DFT results

- Nb2WVS8 in Pmm2, neutral S vacancy (site 1 of 4), 24-atom cell: rVV10 mean radial displacement of the defect's first coordination shell (positive outward) 0.155 Å, maximum change in position of a host atom 0.543 Å
- indium gallium aluminum antimonide InGa$_4$AlSb$_6$ in Pm, neutral antisite indium on the gallium sublattice (site 1 of 4), simulation box of 24 atoms: r2SCAN meta-GGA mean radial displacement of the defect's first coordination shell (positive outward) 0.112 Å, maximum change in position of a host atom 0.141 Å
- scandium indium gallium nitride Sc$_3$In$_3$Ga$_2$N$_8$ in C2/m, neutral antisite indium on the scandium sublattice (site 2 of 2), simulation box of 48 atoms: r2SCAN meta-GGA mean radial displacement of the defect's first coordination shell (positive outward) 0.035 Å, maximum change in position of a host atom 0.178 Å
- Au-Zn-In compound Au$_4$Zn$_3$In in P4/mmm, neutral zinc-site vacancy (site 2 of 3), simulation box of 32 atoms: r2SCAN meta-GGA mean radial displacement of the defect's first coordination shell (positive outward) -0.104 Å, maximum change in position of a host atom 0.108 Å